With B2GP-PLYP-D3(BJ)//ωB97X-D3(BJ), we obtain for the gas-phase atomization of SeF to Se + F (remark: not checked against measurements) a bond dissociation energy at 0 K of 3.34 eV.

Calculations on the reaction 5/2 [Al(CH3)2Cl]2(g) + 1/2 [RhCl3]2(g) + 3 H2(g) → RhAl(s) + 4 Al(CH3)Cl2(g) + 6 CH4(g) with ωB97M-V with measured sublimation enthalpies and rev-vdW-DF2's formation energy of the solid (remark: this method missed its lab check) yield a reaction enthalpy at 298 K of -7.66 eV.

Calculations on Ge_Si-B_Si in low quartz (SiO2) (charge 0, spin 1/2, about C1 symmetry, nucleus: Si with 4 O at 1.61 to 1.62 Å, 3.65 Å from the atom with the most spin) with DD-PBE0 on HSE06 geometries yield an integrated spin magnetization in the atom's Voronoi volume of 0.000 electrons.

Calculations on Ni adatom on Si-terminated NiSi2(111) (fluorite structure), one per surface cell ((Ni) subsurface layer 0.78 Å below the top layer as cut, in-plane cell area 151 Å²) with LAK + Boltzmann transport (remark: the same calculation in r2SCAN missed its lab check on pure metals) yield a complement of the specularity parameter, 1 - p (0 for specular scattering) of 0.553, a surface-scattering contribution to the resistivity–thickness product per surface, thick-film limit of 17.33 μΩ cm nm, a diffuse-scattering cross-section of a single defect of 6.5 Å² and a ρt (defective) − ρt (clean), scaled to an areal defect density of 1 nm⁻² of 2.02 μΩ cm nm.

Calculations on bis(cyclopentadienyl)dimethylhafnium adsorbed on a full inhibitor layer of trimethoxy(propyl)silane (bound by Si(nPr)(OMe)3 → SiC5H13O2* + CH2O* + ½ H2; 2.0 per nm²), less one molecule per cell, on bare W(110) (1.48 nm² cell) with transition-state theory on rev-vdW-DF2//r2SCAN+rVV10 (remark: not checked against measurements; the reference layer relaxed to a lower form; with estimated vibrations) yield an Arrhenius activation energy Ea,des for desorption of the intact molecule, T = 250 °C of 1.74 eV, a log10(k_des/s⁻¹) for molecular desorption at 150 °C of 0.2, a log10(k_des/s⁻¹) for molecular desorption at 250 °C of 4.1 and a log10(k_des/s⁻¹) for molecular desorption at 350 °C of 6.8.

With HISS, we obtain for the Re_Si defect in 4H-SiC [P63mc] (at the k site of Si, total magnetic moment 2 μ_B for q = +1 and 1 μ_B for q = 0) a generalized coordinate change ΔQ, charge states +1/0 of 1.19 amu^½ Å and a ΔR_max between charge states +1 and 0 of 0.07 Å.

With LC-ωPBE-D3(BJ)/SMD//B3LYP-D4, we obtain for the aqueous cleavage of the Si-C bond of Si(CH2SiH3)2F-CH2SiH3 (a cluster model of SiC or SiCO) by HF2⁻ (3 further explicit waters, etchant at 1 mol/L, direct path with no adduct) (remark: this method missed its lab check) a Gibbs free energy of association of the separated reactants into the reactant complex at 25 °C of 28.7 kJ mol⁻¹, a Gibbs energy of the transition state relative to the separated reactants (Si-F forms, Si-C breaks and H transfer, 25 °C) of 164.6 kJ/mol and a free energy of the product complex with respect to the isolated reactants at 25 °C of -53.5 kJ mol⁻¹.

With HSE06-D3(BJ)//r2SCAN+rVV10, we obtain for the reaction BuNH2 → C4H11N* (in which the surface's N-Si bond parts; BuNH2 = butylamine) on a-Si3N4 with 4.3 NH2/nm² and 4.3 NH/nm² (A = 1.16 nm² per cell) (remark: not checked against measurements; its edge-sharing tetrahedra may be unusually reactive; one patch of a glass that a learned potential made; other bonds change too; the slab has a lower form) an energy change from isolated reactants to adsorbed products, surface annealed of -1.42 eV.

Calculations on the gas-phase DEA channel RhCl(CO) + e⁻ → RhCl⁻ + CO with CCSD(T)//ωB97X-D3(BJ) (remark: not checked against measurements; a ground state's spin is unsure) yield a thermodynamic threshold (T = 0 K) of 0.37 eV.

With r2SCAN + T-matrix and Boltzmann transport, we obtain for the H_i defect in cubic AlAs (+1 charge state, 1 × 10²⁰ defects per cm³, excluding phonon scattering by free carriers) (remark: this method missed its lab check on dopants that give free carriers; the defect's scattering is probably a little low; rough, as an atom is too loosely held to be harmonic) a κL (300 K, boundary MFP 20 nm) of 7.23 W/(m K), a κL (300 K, boundary MFP 100 nm) of 15.2 W/(m K) and a κL (300 K, boundary MFP 1000 nm) of 25.0 W/(m K).

With rev-vdW-DF2, we obtain for adsorbed cyclo-CCHCH2CH(O)CHCH on the (10-15) surface of ruthenium a net Bader charge of the adsorbate of -1.11 e, a ΔWF on adsorption, 1.35 nm² per adsorbate of -0.52 eV and a largest harmonic frequency of the adsorbed species of 2973 cm⁻¹.

Calculations on an O atom (of a hydroxyl; neighbours Zn at 2.00 Å (which has 5 O), Zn at 2.00 Å (4 O), Zn at 2.02 Å (4 O); H at 1.022 Å; 1.02 Å from the defect) at interstitial H (charge +1; as a hydroxyl; nearest metals Zn at 2.4 Å, Zn at 2.4 Å, Zn at 2.4 Å, Zn at 2.5 Å and Zn at 2.5 Å) in amorphous In-Zn-O with In:Zn = 1:5 with HSE06 ΔSCF on r2SCAN geometries (remark: a learned potential made the glass; without the cell's charged background, about 0.2 eV higher per unit of positive charge) yield an O 1s binding energy relative to the average for oxygen in the defect-free film of 1.40 eV.